DFT results

Formula  System  Functional  Remark  log₁₀ of the equilibrium fractional surface coverage of the undissociated molecule at 250 °C, reactions excluded
amorphous SiO2 with 4.1 OH per nm²  dichlorobis(cyclopentadienyl)hafnium adsorbed on a full inhibitor layer of bis(dimethylamino)dimethylsilane (bound by SiMe2(NMe2)2 + H* → SiC4H12N* + C2H7N; 2.1 per nm²), 1.45 nm² cell, gas at 10 Pa  transition-state theory on HSE06-D3(BJ)//r²SCAN+rVV10  not checked against measurements; one patch of a glass that a learned potential made; the slab has a lower form; with estimated vibrations  -5.5
a-Si$_{3}$N$_{4}$ with an areal density of 4.3 per nm² for NH$_{2}$ and 4.3 per nm² for NH  RuO4 adsorbed on a full inhibitor layer of trichloro(propyl)silane (bound by Si(nPr)Cl3 + H* → SiC3H7Cl2* + HCl; 2.6 per nm²), supercell area 1.16 nm², p$_{gas}$ = 10 Pa  transition-state theory on rev-vdW-DF2//r²SCAN+rVV10  not checked against measurements; one patch of a glass that a learned potential made; the slab has a lower form; with estimated vibrations  -8.8